The (001) surface of V4Mn4C in P4/mmm was studied in r2SCAN, where its specific surface energy equals 1.81 J/m^2.

The (101) surface of Cs4Pt(N3)2 in I-42d was studied in r²SCAN+rVV10 (remark: perhaps lowered by a distortion), where its specific surface energy equals 0.31 J/m^2.

The (111) surface of OsSe2 in Pa-3 was studied in r²SCAN+rVV10, where its specific surface energy equals 1.82 J/m^2.

a (11-3)-oriented double perovskite Ca2FeOsO6 surface was studied in r²SCAN+U, where its specific surface energy equals 1.33 J/m^2.